At the r²SCAN+rVV10 level, Li<sub>2</sub>SrCdCl<sub>6</sub> (lithium strontium cadmium chloride) (C2/c, no. 15) shows an electron mass (at 2° from [10−1]) of 0.54 m_e, an electron mass (along b) of 0.72 m_e and an electron mass (at 25° from the normal to the ab plane) of 0.74 m_e. According to HSE06, C<sub>2</sub>H<sub>6</sub>O<sub>2</sub>N<sub>4</sub> (P2<sub>1</sub>/c, no. 14) has a calculated least direct gap of 4.22 eV and a calculated band gap with spin-orbit coupling of 4.19 eV.